Computed values

crystal & system & method & ²⁵Mg NQCC [MHz] & quadrupolar asymmetry parameter η$_Q$ & spin-up minus spin-down electron count in the atom's Voronoi cell [electrons] & s-orbital spin population in the atom's PAW sphere [electrons] & p contribution to the site's PAW-sphere spin magnetisation [electrons] & d-orbital spin population in the atom's PAW sphere [electrons] \\
\hline
MgO & Au dopant on a Mg site, charge 0, spin 1/2, about D4h symmetry, nucleus: Mg with 6 O at 2.04 to 2.11 Å, 4.24 Å from the atom with the most spin, mean of 4 alike & HSE06 & -1.48 & 0.22 & 0.007 & 0.001 & 0.002 & 0.001 \\